Computed values

According to PBEsol on HSE06 geometries, a Ga vacancy with added 2 H (charge +2; spin moment 1 μB; 2.3 Å into the amorphous InGa3Zn2O8 from the interface; nearest its centre are In at 1.5 Å, O at 1.7 Å and O at 1.9 Å) in a stack of amorphous HfO$_{2}$ film on amorphous InGa$_{3}$Zn$_{2}$O$_{8}$ (remark: atoms' shifts narrowly missed their lab check; one small model of the interface; includes a wider rearrangement of the stack; an unsure alignment; atoms move off their sites; the passivant doesn't stay bonded at the defect) has an initial-state In 3d BE with the defect minus that without it, for one atom 1.5 Å from the defect center of 0.14 eV, an initial-state O 1s BE with the defect minus that without it, for one atom 1.7 Å from the defect center of 0.43 eV, an initial-state O 1s BE with the defect minus that without it, for one atom 1.9 Å from the defect center of -0.45 eV, an initial-state Hf 4f BE with the defect minus that without it, for one atom 2.7 Å from the defect center of 0.21 eV, an initial-state O 1s BE with the defect minus that without it, for one atom 2.7 Å from the defect center of 1.46 eV and a defect-induced O 1s XPS binding energy shift in the initial-state approximation for the one atom of the lower-valued of 2 types located 2.9 Å from the center of the defect of -0.48 eV.
According to PBEsol on HSE06 geometries, an In dangling bond (backed by two P and one O) (charge 0; spin moment 1 μB; 0.4 Å into the InP from the interface; nearest its centre are In at 0.0 Å, O at 2.2 Å and P at 2.6 Å) in a stack of In-terminated InP(001) capped with Al$_{2}$O$_{3}$ (remark: atoms' shifts narrowly missed their lab check; one small model of the interface) has an initial-state In 3d BE with the defect minus that without it, for one atom 0.0 Å from the defect center of 0.07 eV, an initial-state O 1s BE with the defect minus that without it, for one atom 2.2 Å from the defect center of -0.04 eV, an initial-state P 2p BE with the defect minus that without it, for one atom 2.6 Å from the defect center of 0.01 eV, an initial-state P 2p BE with the defect minus that without it, for one atom 2.7 Å from the defect center of 0.04 eV, an initial-state Al 2p BE with the defect minus that without it, for one atom 3.3 Å from the defect center of 0.00 eV and an initial-state O 1s BE with the defect minus that without it, for one atom 3.4 Å from the defect center of 0.14 eV.